Formula; Space group; Method; Crystal density [g/cm^3]; ⟨d_NN⟩ [Å]; Length of lattice vector a [Å]; Length of lattice vector b [Å]; Length of lattice vector c [Å]; β (conventional cell) [deg]; lab value
H2CoO2; Cm; DFT-PBEsol; 4.256; 1.199; 5.977; 9.438; 2.920; 118.3; H2CoO2 (β, C6 type, P-3m1): density = 3.81 g/cm³